## SrMo5O8 (P21/c), gap: HSE06, wavelength: 1000, pitch: 450, height: 499
r2SCAN with the gap of HSE06, with independent particles results
refractive index n of the film at 1000 nm: 3.93
imaginary part of the film's refractive index at 1000 nm: 0.56